1. Ru-Cu-Al compound RuCu$_3$Al$_4$ (P4/mmm): r²SCAN bulk elastic modulus 156 GPa
2. SiGe$_3$N$_4$O$_2$ (P1): SevenNet-0 (machine-learned potential) bulk elastic modulus 84 GPa
3. K5AgO2Te (P4/mmm): r²SCAN bulk elastic modulus 25 GPa
4. hafnium tantalum molybdenum sulfide Hf$_2$TaMoS$_8$ (P3m1): rVV10 bulk elastic modulus 44 GPa